At the HSE06 level, a nearest-neighbor Ca<sub>Ga</sub>–Va<sub>Ga</sub> pair in monoclinic gallium oxide (charge -1, spin 1/2, on the Ga site with 4 O at a mean 1.84 Å and the Ga site with 6 O at a mean 2.00 Å, about C1 symmetry, nucleus: Ga with 5 O at 1.87 to 2.05 Å, 3.85 Å from the atom with the most spin) (remark: the isotropic part lacks core polarization) shows a gallium-69 contact hyperfine constant of -7.05 MHz and an anisotropic part (A∥ − a<sub>iso</sub>)/2 of the ⁶⁹Ga hyperfine interaction of 0.65 MHz. According to HSE06, Rh on Ga's site in wurtzite GaN (P63mc) (charge 0, spin 1, about C3v symmetry, nucleus: Ga with 4 N at 1.94 to 1.95 Å, 6.39 Å from the atom with the most spin, mean of 6 alike) (remark: the isotropic part lacks core polarization) has a gallium-69 contact hyperfine constant of 2.50 MHz and an anisotropic part (A∥ − a<sub>iso</sub>)/2 of the ⁶⁹Ga hyperfine interaction of 0.26 MHz.